DFT results

Crystal	Symmetry	Case	Functional	Remark	¹⁷⁷Hf principal hyperfine coupling constant (smallest in magnitude) [MHz]	Principal component of A(¹⁷⁷Hf) with the second-largest magnitude [MHz]	¹⁷⁷Hf HFC principal value Aii (greatest in magnitude) [MHz]
HfO2 (hafnium oxide)	Pca21	N-N pair (N(O)–N(O)), charge +3, spin 1/2, on the O site with 3 Hf at a mean 2.10 Å and the O site with 4 Hf at a mean 2.18 Å, about C1 symmetry, nucleus: Hf with 5 O at 1.96 to 2.16 Å and 2 N at 2.24 to 2.40 Å, 2.4 Å from the atom with the most spin	DFT-HSE06	the electron may be partly the host's own; the isotropic part lacks core polarization	-4.48	-25.2	-26.1